Y₃MgRh₄ [R3̄m] | r²SCAN | unscreened Drude plasma energy 4.91 eV | lowest of the three principal unscreened plasma energies 4.84 eV | lowest plasmon frequency 11.93 eV | Q_LSP (−ε′/ε″) at 633 nm 0.52 | total solar absorptance of an opaque surface 40 % | daylight transmission at 10 nm thickness 41 %
Sr₂P₄O₁₂·6H₂O [P1̄] | r2SCAN+SOC | valence-band spin splitting Δ_v 0.00 meV | VB spin-splitting coefficient α 0.00 eV Å | conduction-band spin splitting 0.00 meV | spin-splitting coefficient α for conduction electrons 0.00 eV Å
Ba2AgAu4Ga3 [P-4m2] | r²SCAN | unscreened Drude plasma energy 4.31 eV | lowest of the three principal unscreened plasma energies 3.57 eV | lowest plasmon frequency 9.42 eV | Q_LSP (−ε′/ε″) at 633 nm 0.51 | total solar absorptance of an opaque surface 34 % | daylight transmission at 10 nm thickness 28 %
Na₄Pd(PO₄)₂ [C2/m] | r²SCAN | electron effective mass m_e* at 21° to [101] 3.5 m_0 | electron mass parallel to the b-axis 19 m_0
ReGaSi [P4/nmm] | r²SCAN | formation energy -0.33 eV atom⁻¹
AcOsAl₄Si₂ [P4/mmm] | r²SCAN | ρ × λ (worst axis) 34.0 ×10⁻¹⁶ Ω m²
SrAu₂ZnIn [I4̄m2] | r²SCAN | reflection dip wavelength λ_dip 720 nm | minimum reflectance of the dip 67 %
ordered Mg₀.₅Cd₀.₅Te [Pmc2₁] | r2SCAN+rVV10 | second-order elastic constant C44 10.8 GPa | second-order elastic constant C55 10.9 GPa | second-order elastic constant C66 12.4 GPa
Sr₂InZrO₆ [P2₁/c] | r²SCAN | shortest Zr–O bond length 2.08 Å | shortest In–O bond length 2.14 Å | shortest Sr–O bond length 2.52 Å
InTeS [Cmcm] | r2SCAN+rVV10 | V_zz(S) -3.36 ×10²¹ V/m² | (V_xx − V_yy)/V_zz at the S site 0.83 | magnitude of the S quadrupole coupling constant 5.64 MHz | highest NQR transition frequency for S 3.13 MHz
Pt₇GaGe₂Bi₂ [I4/mmm] | r²SCAN | interband imaginary permittivity ε″ at 0.5 eV 95 | interband imaginary permittivity ε″ at 0.75 eV 45 | interband imaginary permittivity ε″ at 1 eV 30 | interband imaginary permittivity ε″ at 1.25 eV 32 | interband imaginary permittivity ε″ at 1.5 eV 27 | interband imaginary permittivity ε″ at 2 eV 24
ScMg₂ [Cmcm] | r²SCAN | mean Bader effective charge Q_B of Sc 0.79 e | mean Bader effective charge Q_B of Mg -0.40 e